Calculated properties

According to HSE06 ΔSCF on r2SCAN+rVV10 geometries, a surface Zn atom (bonded to 4 O; 1.3 Å below the adsorbate-free surface's top heavy atom; one of 2 alike) beside reacted HF (split into F (on Zn) and H (on O)) on hydroxylated wurtzite ZnO(0001) (5.6 bridging OH/nm²) (coverage 0.92 per nm²) (remark: its lab check passed, but had no case like this; the slab has an unscreened polarization field; the slab's own field lowers the top's lines by roughly 0.2 eV against the substrate's; other products may be lower) has a XPS chemical shift of Zn 2p3/2 from the substrate component of 0.74 eV.
According to PBEsol ΔSCF on r2SCAN+rVV10 geometries, a surface Zn atom (bonded to 5 O; 1.3 Å below the adsorbate-free surface's top heavy atom) beside the adsorbed product of the step O-H* + O-GaMe2* → (O)2GaMe* + CH4 (earlier: GaMe3 binds at O-H and loses Me as CH4) on am-InGaZnO4 with a surface OH concentration of 6.9 per nm² (coverage 0.86 per nm²) (remark: its lab check passed, but had no case like this; one small patch, and a learned potential made the glass; the surface is metastable, as it has a lower form; the product may have lower forms) has a XPS chemical shift of Zn 2p3/2 from the substrate component of 0.18 eV.